Simulation summary

At the HSE level, a Ge atom (bonded to 2 Si at 2.33 to 2.35 Å, 1 Ge at 2.42 Å and 1 Sb at 2.60 Å; bonded to the added Sb; 1.9 Å into the Si0.75Ge0.25 from the Si0.75Ge0.25/SiO2 interface at the channel's lower face) at a Si dangling bond (backed by two Ge and one Si) with Sb in place of the Si (charge 0; 0.2 Å into the Si0.75Ge0.25 from the Si0.75Ge0.25/SiO2 interface at the channel's lower face) in a stack of HfO2/SiO2 on s-Si0.75Ge0.25(001) (pseudomorphic to Si) (remark: one small model of the interface; the alloy is an ordered stand-in) shows an intrinsic-atomic-orbital (IAO) charge of Ge (ground state) of -0.17 e.